Simulation summary

F_O in the TiN(001)/m-HfO₂(010)/TiN(001) stack with 3.7 excess O per nm², 2.0 Å from the electrode's outer plane at interface 1, at a site bonded to 2 Hf + 1 Ti, 9.4×10¹³ per cm²; r2SCAN meta-GGA (remark: one site in one model); ΔN_Bader of the electrode due to the defect (positive for electrons gained): 0.42; minimum bond length at the F atom (F–Hf bond): 2.2 Å; Bader charge of the F atom: -0.83 e